Calculated properties

With r²SCAN, we obtain for Y$_{2}$La$_{3}$Si$_{5}$ (space group Cmcm) (remark: the magnetic order is undecided) a net magnetic moment of 0.00 μB per atom.

Calculations on La2NiAl7 (space group I41md) with r²SCAN yield a net magnetic moment of 0.00 μB per atom.

With r²SCAN, we obtain for BaWCu2 (space group R-3m) a net magnetic moment of 0.00 μB per atom.

With r²SCAN, we obtain for Ga$_{3}$NiO$_{3}$ (space group C2/m) a net magnetic moment of 0.00 μB per atom.

Calculations on IrAu$_{2}$O$_{3}$ (space group P2) with r²SCAN (remark: the magnetic order is undecided) yield a net magnetic moment of 0.00 μB per atom.

Calculations on magnesium metaborate (space group I422) with r²SCAN yield a net magnetic moment of 0.00 μB per atom.

Calculations on NaIn3 (space group Pnma) with r²SCAN yield a net magnetic moment of 0.00 μB per atom.

With r2SCAN+rVV10, we obtain for Sn$_{2}$OS$_{3}$ (space group P$\bar{3}$) a net magnetic moment of 0.00 μB per atom.

Calculations on GaTi3O6 (space group C2) with r2SCAN+U yield a net magnetic moment of 0.00 μB per atom.

Calculations on ScFeZnO$_{4}$ (space group P4$_{1}$22) with r2SCAN+U yield a net magnetic moment of 0.00 μB per atom.

Calculations on Au2GeMoO6 (space group P3) with r²SCAN (remark: the magnetic order is undecided) yield a net magnetic moment of 0.00 μB per atom.

Calculations on Pb$_{2}$Ra$_{5}$Po$_{2}$Te$_{2}$ (space group R$\bar{3}$m) with r²SCAN yield a net magnetic moment of 0.00 μB per atom.

With r2SCAN+rVV10, we obtain for TiGa$_{2}$S$_{5}$ (space group P$\bar{3}$m1) a net magnetic moment of 0.00 μB per atom.

Calculations on IrGa$_{2}$O$_{5}$ (space group R$\bar{3}$m) with r²SCAN (remark: the magnetic order is undecided) yield a net magnetic moment of 0.03 μB per atom.

Calculations on YNiCoO4 (space group P21/m) with r2SCAN+U yield a net magnetic moment of 0.00 μB per atom.

With r2SCAN+U, we obtain for Co$_{2}$AgO$_{4}$ (space group Imma) a net magnetic moment of 0.14 μB per atom.

Calculations on Cu$_{3}$Co$_{2}$ (space group R$\bar{3}$m) with r²SCAN (remark: the magnetic order is undecided) yield a net magnetic moment of 0.00 μB per atom.

Calculations on In$_{2}$Pt$_{2}$Te$_{5}$ (space group P3m1) with r2SCAN+rVV10 yield a net magnetic moment of 0.00 μB per atom.

Calculations on Ag$_{3}$SbO$_{3}$ (space group C2/m) with r2SCAN+rVV10 yield a net magnetic moment of 0.00 μB per atom.

With r²SCAN, we obtain for AlGe2N3 (space group P3m1) a net magnetic moment of 0.00 μB per atom.

Calculations on ReRuIr2 (space group Cmcm) with r²SCAN yield a net magnetic moment of 0.00 μB per atom.

With r²SCAN, we obtain for YNiAs (space group P63/mmc) a net magnetic moment of 0.00 μB per atom.

With r²SCAN, we obtain for Al$_{2}$CoFeCa (space group I$\bar{4}$m2) a net magnetic moment of 0.76 μB per atom.

Calculations on Sn$_{5}$Zr$_{3}$Ba$_{4}$O$_{20}$ (space group R$\bar{3}$m) with r²SCAN yield a net magnetic moment of 0.00 μB per atom.

With r²SCAN, we obtain for ScOsO4 (space group I41md) a net magnetic moment of 0.00 μB per atom.

With r2SCAN+U, we obtain for Co$_{2}$MgO$_{3}$ (space group Immm) a net magnetic moment of 0.00 μB per atom.

Calculations on Ga$_{3}$Te$_{2}$ (space group P6$_{3}$/mmc) with r2SCAN+rVV10 yield a net magnetic moment of 0.00 μB per atom.

Calculations on HfZn$_{2}$O$_{4}$ (space group Pbca) with r²SCAN yield a net magnetic moment of 0.00 μB per atom.

With r2SCAN+rVV10, we obtain for α-copper indium selenide a net magnetic moment of 0.00 μB per atom.

With r²SCAN, we obtain for Mo$_{9}$Ge (space group P4$_{2}$/mmc) a net magnetic moment of 0.00 μB per atom.

With r²SCAN, we obtain for Zn$_{2}$AgF$_{6}$ (space group P4$_{2}$/mnm) a net magnetic moment of 0.00 μB per atom.

With r2SCAN+U, we obtain for V$_{5}$SiO$_{8}$ (space group F$\bar{4}$3m) (remark: the magnetic order is undecided) a net magnetic moment of 0.00 μB per atom.